DFT results

zinc-blende GaP, diffusion of the Zn_Ga-Va_Ga complex, path: the lowest for long-range travel, charge -4 by DFT-HSE06 (remark: the pair may not be bound; a rival form or path lies close; not checked against measurements) => lowest principal value of the saddle's elastic dipole less the ground state's orientation average (positive if it expands the crystal) -3.9 eV, middle principal value of the saddle's elastic dipole less the ground state's orientation average (positive if it expands the crystal) -0.9 eV, highest principal value of the saddle's elastic dipole less the ground state's orientation average (positive if it expands the crystal) 5.3 eV
zinc-blende InP [#216], Ni interstitial migration, path: the lowest for long-range travel, charge 0 by DFT-HSE06 (remark: the same calculation in r2SCAN missed its lab check) => lowest principal value of the saddle's elastic dipole less the ground state's orientation average (positive if it expands the crystal) -3.0 eV, middle principal value of the saddle's elastic dipole less the ground state's orientation average (positive if it expands the crystal) -3.0 eV, highest principal value of the saddle's elastic dipole less the ground state's orientation average (positive if it expands the crystal) 4.5 eV
fluorite CaF2, He interstitial migration, path: the lowest for long-range travel, charge 0 by DFT-PBEsol (remark: not checked against measurements) => lowest principal value of the saddle's elastic dipole less the ground state's orientation average (positive if it expands the crystal) 2.7 eV, middle principal value of the saddle's elastic dipole less the ground state's orientation average (positive if it expands the crystal) 3.0 eV, highest principal value of the saddle's elastic dipole less the ground state's orientation average (positive if it expands the crystal) 5.1 eV
Ta [Im-3m], Ge migration by the vacancy mechanism, path: the lowest for long-range travel, on Ta's site, paired with a vacancy of Ta by DFT-r2SCAN (remark: the same calculation in PBEsol missed its lab check) => lowest principal value of the saddle's elastic dipole less the ground state's orientation average (positive if it expands the crystal) -3.4 eV, middle principal value of the saddle's elastic dipole less the ground state's orientation average (positive if it expands the crystal) 1.8 eV, highest principal value of the saddle's elastic dipole less the ground state's orientation average (positive if it expands the crystal) 2.9 eV
HfSiO4 [#141], S interstitial migration, path: the lowest for long-range travel along one line, charge +2 by DFT-HSE06 (remark: not checked against measurements) => lowest principal value of the saddle's elastic dipole less the ground state's orientation average (positive if it expands the crystal) -9.3 eV, middle principal value of the saddle's elastic dipole less the ground state's orientation average (positive if it expands the crystal) 6.8 eV, highest principal value of the saddle's elastic dipole less the ground state's orientation average (positive if it expands the crystal) 11.2 eV
zinc-blende AlAs, Mg interstitial migration, path: the lowest for long-range travel, charge +2 by DFT-PBEsol (remark: not checked against measurements) => lowest principal value of the saddle's elastic dipole less the ground state's orientation average (positive if it expands the crystal) -2.0 eV, middle principal value of the saddle's elastic dipole less the ground state's orientation average (positive if it expands the crystal) 2.8 eV, highest principal value of the saddle's elastic dipole less the ground state's orientation average (positive if it expands the crystal) 2.8 eV
wurtzite ZnO [#186], Pt interstitial migration, path: the lowest for long-range travel within one plane, charge 0 by DFT-HSE06 (remark: a rival form or path lies close; not checked against measurements) => lowest principal value of the saddle's elastic dipole less the ground state's orientation average (positive if it expands the crystal) -3.0 eV, middle principal value of the saddle's elastic dipole less the ground state's orientation average (positive if it expands the crystal) -0.2 eV, highest principal value of the saddle's elastic dipole less the ground state's orientation average (positive if it expands the crystal) 3.3 eV
cubic Y2O3 [Ia-3], Sn migration by the interstitial mechanism, path: the lowest for long-range travel, charge +4 by DFT-r2SCAN (remark: not checked against measurements) => lowest principal value of the saddle's elastic dipole less the ground state's orientation average (positive if it expands the crystal) -8.7 eV, middle principal value of the saddle's elastic dipole less the ground state's orientation average (positive if it expands the crystal) 8.5 eV, highest principal value of the saddle's elastic dipole less the ground state's orientation average (positive if it expands the crystal) 22.1 eV
cubic Sc2O3 [Ia-3], Ti migration by the vacancy mechanism, path: the lowest for long-range travel, on Sc's site, paired with a vacancy of Sc, charge -2 by DFT-PBEsol (remark: a rival form or path lies close; not checked against measurements) => lowest principal value of the saddle's elastic dipole less the ground state's orientation average (positive if it expands the crystal) -4.8 eV, middle principal value of the saddle's elastic dipole less the ground state's orientation average (positive if it expands the crystal) 6.1 eV, highest principal value of the saddle's elastic dipole less the ground state's orientation average (positive if it expands the crystal) 16.1 eV
wurtzite BeO, N interstitial migration, path: the lowest for long-range travel, charge -3 by DFT-HSE06 (remark: not checked against measurements) => lowest principal value of the saddle's elastic dipole less the ground state's orientation average (positive if it expands the crystal) -2.1 eV, middle principal value of the saddle's elastic dipole less the ground state's orientation average (positive if it expands the crystal) 5.5 eV, highest principal value of the saddle's elastic dipole less the ground state's orientation average (positive if it expands the crystal) 12.0 eV